Computed values

When Ag1 Ba2 (space group No. 140) (lattice fixed to that of Ca2Ag) is calculated with HSE06 hybrid DFT, the density of states within about 0.2 eV of the Fermi energy is 0.803 states/eV per atom.
When Au1 Ni1 S2 (space group No. 166) is calculated with LDA+SOC, the density of states within about 0.2 eV of the Fermi energy is 0.637 states/eV per atom.
When Au1 Pd3 (space group No. 65) is calculated with r2SCAN meta-GGA, the density of states within about 0.2 eV of the Fermi energy is 1.375 states/eV per atom, the orientationally averaged unscreened plasma frequency is 6.184 eV and the ρ_0λ averaged over transport directions is 6.204 10⁻¹⁶ Ω m².
When ZnPdAu6 (space group I4/mmm) (on the lattice of CdPdAu6) is calculated with DFT-LDA (remark: doubtful), the density of states within about 0.2 eV of the Fermi energy is 0.337 states/eV per atom.
We ran AM05 on Ni3In2Sb (space group P6/mmm) and found that its density of states within about 0.2 eV of the Fermi energy is 0.661 states/eV per atom.
When Rh1 Zr1 (space group No. 62) (lattice fixed to that of ZrAl) is calculated with GGA-PBEsol, the density of states within about 0.2 eV of the Fermi energy is 0.678 states/eV per atom.
We ran GGA-PBEsol on Al3 Co1 Ga2 Nb3 (space group No. 189) and found that its density of states within about 0.2 eV of the Fermi energy is 0.934 states/eV per atom, its spin polarization near the Fermi level is -7.97 %, its shear modulus (VRH average) is 72.99 GPa, its E_VRH is 189.6 GPa, its elastic stiffness coefficient c11 is 228.1 GPa and its elastic stiffness coefficient c12 is 115.3 GPa.
We ran GGA-PBEsol on Au1 Co1 Cu1 (space group No. 156) (under biaxial strain of +2% in the (11-20) plane) and found that its density of states within about 0.2 eV of the Fermi energy is 0.970 states/eV per atom, its average v_F is 3.364 10⁵ m/s, its spin polarization near the Fermi level is -68.06 %, its maximum local spin moment is 1.756 μ_B, its elastic strain energy is 8.406 meV atom⁻¹ and its mean in-plane stress σ_∥ (positive = tensile) is 4.864 GPa.
When dihafnium sulfide (space group No. 194) (under biaxial strain of +2.4% in the (10-10) plane) is calculated with mBEEF (remark: doubtful), the density of states within about 0.2 eV of the Fermi energy is 0.498 states/eV per atom.
We ran HSE06 hybrid DFT on La1 Li1 Mg1 Pd2 (space group No. 119) and found that its density of states within about 0.2 eV of the Fermi energy is 0.447 states/eV per atom.
We ran r2SCAN+rVV10 on Ba2 F2 Fe1 O2 (space group No. 139) (lattice fixed to that of Sr2FeO2F2) and found that its density of states within about 0.2 eV of the Fermi energy is 0.121 states/eV per atom, its spin polarization near the Fermi level is -54.82 % and its maximum local spin moment is 3.267 μ_B.
We ran GGA-PBEsol on As1 Ga2 In1 Sb2 (space group No. 156) (under biaxial strain of -3.6% in the (0001) plane, other dimensions fixed) and found that its density of states within about 0.2 eV of the Fermi energy is 0.106 states/eV per atom, its elastic strain energy is 30.32 meV atom⁻¹ and its mean in-plane stress σ_∥ (positive = tensile) is -5.056 GPa.
We ran TM on Y2TiInN (space group P4/mmm) and found that its density of states within about 0.2 eV of the Fermi energy is 0.575 states/eV per atom, its spin polarization near the Fermi level is 7.78 % and its maximum local spin moment is 0.860 μ_B.
When Ag4 Pd1 Sr1 (space group No. 187) (under biaxial strain of -1% in the (10-10) plane) is calculated with GGA-PBEsol, the density of states within about 0.2 eV of the Fermi energy is 0.285 states/eV per atom, the elastic strain energy is 2.078 meV atom⁻¹ and the mean in-plane stress σ_∥ (positive = tensile) is -1.646 GPa.
We ran v2-sregTM on Co1 Cu1 In3 (space group No. 156) (under biaxial strain of +2% in the (11-20) plane) and found that its density of states within about 0.2 eV of the Fermi energy is 0.398 states/eV per atom.
When Pt2 Sr1 Ti2 (space group No. 139) (lattice fixed to that of SrZr2Pt2) is calculated with MS2, the density of states within about 0.2 eV of the Fermi energy is 0.772 states/eV per atom.
When Fe1 Ga1 Mn1 Pt1 (space group No. 216) is calculated with BLYP, the density of states within about 0.2 eV of the Fermi energy is 0.947 states/eV per atom, the average v_F is 1.783 10⁵ m/s, the spin polarization near the Fermi level is 16.65 % and the maximum local spin moment is 3.060 μ_B.
When Au1 La2 Si2 Zn1 (space group No. 187) is calculated with HSE06 hybrid DFT, the density of states within about 0.2 eV of the Fermi energy is 0.654 states/eV per atom.
When orthorhombic chromium monoboride is calculated with GGA-PBEsol, the density of states within about 0.2 eV of the Fermi energy is 0.665 states/eV per atom and the average v_F is 3.416 10⁵ m/s.
We ran GGA-PBEsol on ScZrRuFe (space group F-43m) (-2.25% biaxial strain in the (001) plane, other dimensions held) and found that its density of states within about 0.2 eV of the Fermi energy is 0.641 states/eV per atom, its average v_F is 4.445 10⁵ m/s, its elastic strain energy is 20.70 meV atom⁻¹ and its mean in-plane stress σ_∥ (positive = tensile) is -10.08 GPa.
We ran BLYP on LaNiRuGe2 (space group I-4m2) and found that its density of states within about 0.2 eV of the Fermi energy is 0.618 states/eV per atom.
We ran r2SCAN+rVV10 on Au3 Ni1 (space group No. 123) (under biaxial strain of -4.5% in the (001) plane, other dimensions fixed) and found that its density of states within about 0.2 eV of the Fermi energy is 0.450 states/eV per atom, its average v_F is 6.573 10⁵ m/s, its elastic strain energy is 83.11 meV atom⁻¹ and its mean in-plane stress σ_∥ (positive = tensile) is -21.63 GPa.
We ran PBEsol+SOC on Ag1 Pt4 (space group No. 166) and found that its density of states within about 0.2 eV of the Fermi energy is 1.179 states/eV per atom.
When Heusler YCu2In (space group Fm-3m) is calculated with GGA-PBEsol, the density of states within about 0.2 eV of the Fermi energy is 0.346 states/eV per atom, the average v_F is 6.580 10⁵ m/s, the shear modulus (VRH average) is 42.87 GPa, the E_VRH is 112.1 GPa, the elastic stiffness coefficient c11 is 142.1 GPa and the elastic stiffness coefficient c12 is 74.88 GPa.
We ran GGA-PBEsol on W2N (space group P63/mmc) (+1.5% biaxial strain in the (10-10) plane) and found that its density of states within about 0.2 eV of the Fermi energy is 0.590 states/eV per atom, its elastic strain energy is 10.00 meV atom⁻¹ and its mean in-plane stress σ_∥ (positive = tensile) is 8.687 GPa.
We ran r2SCAN+rVV10+SOC on Cd1 Sn1 Sr1 Zn2 (space group No. 44) and found that its density of states within about 0.2 eV of the Fermi energy is 0.349 states/eV per atom.
When AuCd (space group R-3m) (on the lattice of AuAg) is calculated with GGA-PBEsol, the density of states within about 0.2 eV of the Fermi energy is 0.275 states/eV per atom and the average v_F is 12.35 10⁵ m/s.
We ran HSE06 hybrid DFT on Pd3 Ta1 (space group No. 139) (lattice fixed to that of TaNi3) and found that its density of states within about 0.2 eV of the Fermi energy is 0.212 states/eV per atom and its average v_F is 8.086 10⁵ m/s.
We ran WC on Pt1 Rh1 Ta1 (space group No. 194) (lattice fixed to that of TaRhCo) and found that its density of states within about 0.2 eV of the Fermi energy is 0.491 states/eV per atom.
We ran r2SCAN+rVV10 on C3 Ta2 V2 (space group No. 160) and found that its density of states within about 0.2 eV of the Fermi energy is 0.422 states/eV per atom.
When Cd1 Ga2 Zr1 (space group No. 123) (under 1.5 GPa) is calculated with WC, the density of states within about 0.2 eV of the Fermi energy is 0.307 states/eV per atom and the average v_F is 7.412 10⁵ m/s.
We ran GGA-PBEsol on Co1 Si1 Ta4 (space group No. 97) and found that its density of states within about 0.2 eV of the Fermi energy is 0.890 states/eV per atom, its shear modulus (VRH average) is 104.9 GPa, its E_VRH is 273.7 GPa, its elastic stiffness coefficient c11 is 356.3 GPa, its elastic stiffness coefficient c12 is 192.1 GPa and its elastic stiffness coefficient c13 is 158.8 GPa.